First-principles data

When a 180°-twisted (antiparallel) SnSe₂ bilayer whose stacking slides from AbC AcB to AbC BaC (P = 1 GPa along the layer normal, ABC notation starting at the bottom, uppercase for anion sites) is calculated with optB86b-vdW (remark: the same calculation in r2SCAN+rVV10 missed its lab check; sensitive to the choice of valence shells), the shear soliton width (Frenkel-Kontorova model) is 2.48 nm.